Computed values

PET-OMat-S (machine-learned potential) gives Sn2Ge2STe3 in R3m (+3% biaxial strain in the (0001) plane, other dimensions held) an energy relative to the unstrained cell of 13.09 meV/atom and a mean in-plane stress, positive in tension of 2.279 GPa.
r2SCAN+D3(BJ) gives BSeCl in Amm2 (uniaxially strained by -1% along [010]) an energy relative to the unstrained cell of 0.121 meV/atom and a uniaxial stress, positive in tension of -0.161 GPa.
MS1 gives CsPSSe2 in Immm (uniaxially strained by +0.8% along [100]) an energy relative to the unstrained cell of 0.081 meV/atom and a uniaxial stress, positive in tension of 0.135 GPa.
HSE06 predicts that BaIrRhO6 in P312 (-0.5% uniaxial strain along [0001]) has an energy relative to the unstrained cell of 0.100 meV/atom and a uniaxial stress, positive in tension of -0.426 GPa.
PBEsol gives layered perovskite Sr2TiO4 (under +1.5% shear between [100] and [001]) an energy relative to the unstrained cell of 0.662 meV/atom and a shear stress of 1.057 GPa.
r2SCAN+rVV10 predicts that 3R-WS2 in R3m (uniaxially strained by -0.5% along [11-20]) has an energy relative to the unstrained cell of 0.354 meV/atom and a uniaxial stress, positive in tension of -1.220 GPa.
r2SCAN predicts that GaAlS2Se in Cm (uniaxially strained by -2.4% along [010]) has an energy relative to the unstrained cell of 4.530 meV/atom and a uniaxial stress, positive in tension of -2.594 GPa.
PBEsol gives kesterite Cu2ZnGeTe4 (uniaxially strained by +2% along [100], zero transverse strain) an energy relative to the unstrained cell of 2.525 meV/atom and a uniaxial stress, positive in tension of 1.513 GPa.
N12 predicts that ordered Sn0.5Si0.5O2 in I-4 (uniaxially strained by -3.6% along [100]) has an energy relative to the unstrained cell of 3.681 meV/atom and a uniaxial stress, positive in tension of -1.378 GPa.
r2SCAN+rVV10 gives PtS in P42/m (uniaxially strained by -3% along [110]) an energy relative to the unstrained cell of 7.626 meV/atom and a uniaxial stress, positive in tension of -4.714 GPa.
rVV10 predicts that SnPt2S4Se2 in P3m1 (-1.5% uniaxial strain along [1-100]) has an energy relative to the unstrained cell of 1.859 meV/atom and a uniaxial stress, positive in tension of -1.845 GPa.
r2SCAN+D3(BJ) predicts that AtCl3 in Cmc21 (+5.4% shear strain between [100] and [001]) has an energy relative to the unstrained cell of 1.219 meV/atom and a shear stress of 0.229 GPa.
PET-OMat-S (machine-learned potential) predicts that MoSnO4 in P213 ((001)-plane biaxial strain: +3%, cell clamped out of plane) has an energy relative to the unstrained cell of 1.869 meV/atom and a mean in-plane stress, positive in tension of 0.482 GPa.
PET-MAD-S 1.6 (machine-learned potential) gives MgCN2 in R-3m (uniaxially strained by -1.6% along [11-20]) an energy relative to the unstrained cell of 1.146 meV/atom and a uniaxial stress, positive in tension of -2.127 GPa.
PET-OMAD-S (machine-learned potential) predicts that ordered Pt3Si0.5Ge1.5 in C2/m (uniaxially strained by +1.6% along [100]) has an energy relative to the unstrained cell of 1.539 meV/atom and a uniaxial stress, positive in tension of 2.004 GPa.
PBEsol predicts that 2H-SiC ((11-20) plane strained biaxially by +0.8%) has an energy relative to the unstrained cell of 2.262 meV/atom and a mean in-plane stress, positive in tension of 4.334 GPa.
r2SCAN gives ScAuGe in F-43m (uniaxially strained by -0.8% along [111]) an energy relative to the unstrained cell of 0.673 meV/atom and a uniaxial stress, positive in tension of -1.251 GPa.
WC predicts that AgAlS2 in P3m1 ((0001) plane strained biaxially by +1.5%) has an energy relative to the unstrained cell of 3.705 meV/atom and a mean in-plane stress, positive in tension of 2.145 GPa.
r2SCAN predicts that NaCaLuH6 in P-6 ((0001) plane strained biaxially by -0.5%) has an energy relative to the unstrained cell of 0.199 meV/atom and a mean in-plane stress, positive in tension of -0.600 GPa.
r2SCAN gives Sn2PbSi5 in P-42m (uniaxially strained by -0.75% along [001]) an energy relative to the unstrained cell of 0.378 meV/atom and a uniaxial stress, positive in tension of -0.603 GPa.
SevenNet-l3i5 (machine-learned potential) predicts that BaAgAuF6 in C2 (under +4.5% shear between [001] and [010]) has an energy relative to the unstrained cell of 0.233 meV/atom and a shear stress of 0.094 GPa.
SevenNet-0 (machine-learned potential) gives CaGaAlSe2S2 in P21 ((010) plane strained biaxially by +1.6%) an energy relative to the unstrained cell of 3.669 meV/atom and a mean in-plane stress, positive in tension of 1.421 GPa.
GFN1-xTB (tight binding) predicts that In2GaN3 in P-3m1 ((0001)-plane biaxial strain: +2%, cell clamped out of plane) has an energy relative to the unstrained cell of 8.503 meV/atom and a mean in-plane stress, positive in tension of 4.979 GPa.
optPBE-vdW predicts that TeSe2 in R-3m (uniaxially strained by +1.5% along [1-100], zero transverse strain) has an energy relative to the unstrained cell of 1.287 meV/atom and a uniaxial stress, positive in tension of 0.985 GPa.
PBEsol predicts that Bi2O2Se in I4/mmm (-1% uniaxial strain along [100]) has an energy relative to the unstrained cell of 0.695 meV/atom and a uniaxial stress, positive in tension of -1.218 GPa.
PBEsol predicts that InAl4P4Sb in R3m (uniaxially strained by +1.5% along [11-20]) has an energy relative to the unstrained cell of 1.614 meV/atom and a uniaxial stress, positive in tension of 1.493 GPa.
r2SCAN predicts that PbO in Imm2 ((001) plane strained biaxially by -0.8%) has an energy relative to the unstrained cell of 0.744 meV/atom and a mean in-plane stress, positive in tension of -0.675 GPa.
PET-OMat-S+D3(BJ) (machine-learned potential) gives Li2HfCl6 in R-3 (uniaxially strained by -1% along [11-20]) an energy relative to the unstrained cell of 0.312 meV/atom and a uniaxial stress, positive in tension of -0.458 GPa.
PBEsol gives RbMg4P2As in P4/mmm (+3.6% uniaxial strain along [100]) an energy relative to the unstrained cell of 7.854 meV/atom and a uniaxial stress, positive in tension of 2.826 GPa.
MACE-MPA-0 (machine-learned potential) gives Rh2O3(II)-type Ga2O3 ((010) plane strained biaxially by -0.5%) an energy relative to the unstrained cell of 0.557 meV/atom and a mean in-plane stress, positive in tension of -1.850 GPa.
r2SCAN gives Pb3CdSe4 in C2/m ((010) plane strained biaxially by -0.75%) an energy relative to the unstrained cell of 0.865 meV/atom and a mean in-plane stress, positive in tension of -0.674 GPa.
LDA predicts that Cd3Zn2S4Se in R3m (-1.5% uniaxial strain along [11-20]) has an energy relative to the unstrained cell of 0.936 meV/atom and a uniaxial stress, positive in tension of -0.898 GPa.